Calculated properties

The (110) surface of MnAu4 (I4/m) (4.5 Å film) was studied in DFT (LDA), where its average DOS within approximately ±0.2 eV of the Fermi level equals 0.318 states/eV per atom, its degree of spin polarisation around EF equals -32.29 % and its largest atomic spin magnetic moment equals 3.956 μB. A neutral Pd vacancy (site 1 of 2) in Pd3Cu (I4/mmm) (32-atom cell, Cu-rich) was studied in DFT-PBEsol, where its E_form equals 1.40 eV. A neutral oxygen-site vacancy (next to 1 Nb and 2 V) in niobium vanadium oxide (NbVO5) (Cm) (28-atom cell) was studied in DFT-r2SCAN, where its total spin moment ms of the cell equals 2 μB. Within DFT (LDA), the (11-20) facet of cadmium zinc telluride (CdZnTe2) (P3m1) (6.6 Å film) is found to have an EA of 3.66 eV.